Computed values

compound; symmetry; functional; result
monoclinic Ti2Pd6Au; C2/m; r²SCAN; "nearest neighbours (Ti–Pd) 2.68 Å; nearest neighbours (Pd–Au) 2.75 Å; nearest neighbours (Pd–Pd) 2.77 Å"
rhombohedral Na3PdRh3S8; R-3m; r²SCAN; "nearest neighbours (Rh–S) 2.39 Å; nearest neighbours (Pd–S) 2.41 Å; nearest neighbours (Na–S) 2.86 Å"
tetragonal Ag4SnTe5; I4/m; r²SCAN+rVV10; "nearest neighbours (Ag–Te) 2.90 Å; nearest neighbours (Sn–Te) 2.93 Å"
hexagonal YTiC2; P63/mmc; r²SCAN; "nearest neighbours (C–C) 1.60 Å; nearest neighbours (Ti–C) 2.17 Å; nearest neighbours (Y–C) 2.60 Å"
monoclinic CuNpO4; P21/c; r²SCAN+U; "nearest neighbours (Np–O) 1.88 Å; nearest neighbours (Cu–O) 1.93 Å"
orthorhombic Hf2NiSi3; Fmmm; r²SCAN; "nearest neighbours (Ni–Si) 2.13 Å; nearest neighbours (Hf–Si) 2.83 Å"
monoclinic Sr2CrRuO6; C2/m; r²SCAN+U; "nearest neighbours (Ru–O) 1.94 Å; nearest neighbours (Cr–O) 1.96 Å; nearest neighbours (Sr–O) 2.56 Å"
monoclinic PtSeO3; C2/m; r²SCAN+rVV10; "nearest neighbours (Se–O) 1.69 Å; nearest neighbours (Pt–O) 2.01 Å"
orthorhombic Ca2AgO2(AsO4); Cmc21; r²SCAN; "nearest neighbours (As–O) 1.69 Å; nearest neighbours (Ag–O) 2.00 Å; nearest neighbours (Ca–O) 2.29 Å"
Gd6PuO12; R-3; r²SCAN; "nearest neighbours (Pu–O) 2.07 Å; nearest neighbours (Gd–O) 2.25 Å"
tetragonal BaAg2In2; I4/mmm; r²SCAN; "nearest neighbours (Ag–Ag) 2.83 Å; nearest neighbours (Ag–In) 2.86 Å; nearest neighbours (Ba–Ag) 3.63 Å"
tetragonal Hf2ZrIn; P4/mmm; r²SCAN; "nearest neighbours (Hf–Hf) 3.13 Å; nearest neighbours (Zr–In) 3.13 Å"
BaPdAl4; Pmma; r²SCAN; "nearest neighbours (Pd–Al) 2.39 Å; nearest neighbours (Ba–Pd) 3.40 Å"
orthorhombic CaY5Rh6; Immm; r²SCAN; "nearest neighbours (Y–Rh) 2.92 Å; nearest neighbours (Ca–Rh) 3.00 Å"
orthorhombic Zr2Rh; Pnma; r²SCAN; nearest neighbours (Zr–Rh) 2.62 Å
monoclinic Sr4Pd2Ga3; C2/m; r²SCAN; "nearest neighbours (Pd–Ga) 2.59 Å; nearest neighbours (Sr–Pd) 3.08 Å"
rhombohedral Ga2CrVO6; R3; r²SCAN+U; "nearest neighbours (Ga–O) 1.91 Å; nearest neighbours (Cr–O) 1.99 Å; nearest neighbours (V–O) 1.99 Å"
tetragonal VCo6Si; P4/mmm; r²SCAN; "nearest neighbours (Co–Co) 2.45 Å; nearest neighbours (Co–Si) 2.47 Å; nearest neighbours (V–Co) 2.47 Å"
trigonal FrV(SO4)2; P-3; r²SCAN+U; "nearest neighbours (S–O) 1.45 Å; nearest neighbours (V–O) 2.01 Å; nearest neighbours (Fr–O) 3.17 Å"
tetragonal MnPd9Sb2; P4/mmm; r²SCAN; "nearest neighbours (Pd–Sb) 2.77 Å; nearest neighbours (Mn–Pd) 2.78 Å; nearest neighbours (Pd–Pd) 2.78 Å"
monoclinic Ba2Sn3S8; C2/m; r²SCAN+rVV10; "nearest neighbours (Sn–S) 2.53 Å; nearest neighbours (Ba–S) 3.05 Å"
hexagonal Tm2Co12P7; P-6; r²SCAN; "nearest neighbours (Co–P) 2.11 Å; nearest neighbours (Tm–P) 2.78 Å"
tetragonal VWRh6; P4/mmm; r²SCAN; "nearest neighbours (Rh–Rh) 2.68 Å; nearest neighbours (V–Rh) 2.68 Å; nearest neighbours (W–Rh) 2.69 Å"
HfMnGa; P63/mmc; r²SCAN; "nearest neighbours (Mn–Ga) 2.56 Å; nearest neighbours (Hf–Mn) 2.96 Å"